Computed values

Within LDA, O$_{3}$Po$_{2}$S (No. 224) (remark: doubtful: it includes the strain energy of another functional's geometry) is found to have an energy of mixing from PoO2 and PoS2 in the Fm-3m structure of 384.2 meV/atom.

Po2S3O (Pn-3m) was studied in r²SCAN (remark: doubtful: the cell and its end members may not have kept one structure), where its energy of mixing from PoO2 and PoS2 in the Fm-3m structure equals 259.1 meV/atom.